DFT results

Calculations on h-BN-like GaN with 4.17% Dy substitution on the cation sublattice, layers constrained to be planar (no applied stress, one SQS realization with cell contents Ga46Dy2N48) with DFT-PBEsol (remark: not checked against measurements) yield a unit-cell parameter a of 3.339 Å and a lattice constant c of 4.717 Å.
With r2SCAN+rVV10, we obtain for cubic zinc-blende ZnO with Zr substituted on 4.17% of the cation sites and 4.17% of the cation sites left vacant for charge compensation (no applied stress, one SQS realization with cell contents Zn44Zr2O48) (remark: not checked against measurements) a unit-cell parameter a of 4.535 Å.